Y2TeO6 [P42/mnm] by hybrid DFT (HSE06) => computed least direct gap 4.82 eV, density 5.47 g/cm³, energy above competing phases 67 meV/atom
orthorhombic Ti₅Ge₄ [Pnma] by DFT (PBEsol) => shear modulus 89 GPa, Young's modulus 221 GPa
monoclinic WLaBaNaO₆ [P2₁] by r²SCAN+U => bulk modulus 91 GPa
monoclinic GaInHf₃N₂ [P2/m] by DFT (r2SCAN) => density 11.45 g/cm³, energy above competing phases 130 meV/atom, cohesive energy 5.98 eV/atom, states at Fermi level 0.37 per eV per atom
(011̄2) trigonal Zn₂LuCsTe₄ surface [P3̄m1] by r²SCAN+rVV10 => semilocal ionisation energy 4.36 eV, semilocal electron affinity 3.02 eV
monoclinic Cd₄Mg₁₁Tl₂Te₁₆ [Cm] by DFT (r2SCAN) => bulk modulus 35 GPa
monoclinic NiS₂O₇ [P2₁/c] by r²SCAN+U => bulk modulus 24 GPa
(100) orthorhombic Al₂Ru₃Sc surface [Cmmm] by DFT (r2SCAN) (remark: on the ScRu side of (100), with the saddle 0.32 eV below the gas) => barrier to splitting gaseous N2 in r2SCAN 0.00 eV
trigonal Sn₂In₉ZnAg₃Ni₅ [P3m1] by DFT (r2SCAN) => density 8.62 g/cm³, energy above competing phases 63 meV/atom, cohesive energy 3.18 eV/atom, states at Fermi level 0.25 per eV per atom
SnB3O6 [P21/c] by DFT (r2SCAN) => volume 13.4 Å³ per atom
triclinic GdSb₁₇As₆TeS₃₅ [P1] by r²SCAN+rVV10 => volume 24.7 Å³ per atom
tetragonal BeCdTe₂ [P4̄2c], Hᵢ defect by r²SCAN+rVV10, against HSE06's band edges => defect's donor level, below the conduction-band bottom 1.82 eV, defect's acceptor level, above the valence-band top 0.75 eV, defect's deepest level, from the nearer band edge 0.75 eV, formation energy of interstitial H⁺ at the valence-band top 1.29 eV
GdCu8Cd3GaGe3Te4Se12 [Pm] by r²SCAN+rVV10 => energy of formation -0.46 eV per atom
orthorhombic AlGaMo [Cmcm] by hybrid DFT (HSE06) => net moment 0.00 μB per atom
rhombohedral Ge₂MoN₄ [R3m] by DFT (r2SCAN) => energy of formation -0.34 eV per atom
monoclinic Ta₂Zn₂NaF₁₅ [P2/c] by DFT (r2SCAN) => computed band gap 4.92 eV
tetragonal ordered AlSb₀.₇₅As₀.₂₅ [I4̄2m] by r²SCAN+rVV10 => volume 27.4 Å³ per atom
orthorhombic SnPd₂Ba [Pmmn] by DFT (r2SCAN) => net moment 0.00 μB per atom
tetragonal CuBaGeO [P4/nmm] by r²SCAN+rVV10 => net moment 0.00 μB per atom
orthorhombic NbAlCl₈ [Cmcm] by hybrid DFT (HSE06) => computed band gap 3.25 eV
Ga5As3Te3 [P31m] by DFT (r2SCAN) => computed band gap 0.80 eV
tetragonal Ag₅CsSe₃ [P4₂/mnm] by hybrid DFT (HSE06) => computed band gap 0.67 eV
monoclinic Bi₂PbO₄ [C2/m] by r²SCAN+rVV10 => computed band gap of a free layer 1.64 eV
orthorhombic InCdNaI₂Br₂ [Pnma] by the study of doping limits (r²SCAN, against HSE06's band edges) => p-type doping limit above the valence-band top 1.14 eV, n-type doping limit below the conduction-band bottom 0.96 eV, lower doping limit 0.96 eV
monoclinic V₃Cr₂Sc₃Co₄O₁₆ [P2] by DFT (r2SCAN) => volume 10.9 Å³ per atom
tetragonal Mg₂K₃F₇ [I4/mmm] by r²SCAN+rVV10 => bulk modulus 65 GPa
monoclinic TaTlO₄ [P2/c], neutral Vac_O defect by hybrid DFT (HSE06) => change of the net moment by a vacancy 0.00 μB
Ta3Re2 [I4/mmm], (001) surface by DFT (PBEsol) => surface energy 3.58 J/m²
monoclinic GaCH₃Te [C2], Zn_Ga defect by the study of a defect (r²SCAN+rVV10, along one configuration coordinate) => room-temperature width of the acceptor's emission band 0.29 eV, defect's Huang-Rhys factor 9.5
Ba23PbMo8O48 [P1] by r²SCANh => computed band gap 2.98 eV
monoclinic AlZnMgAgO₄ [Pc] by derived from HSE06, and from the study of doping limits (r²SCAN, against HSE06's band edges) => span between the two doping limits 1.12 eV
LaAlN2 [Pnma] by DFT (r2SCAN) => energy of formation -1.47 eV per atom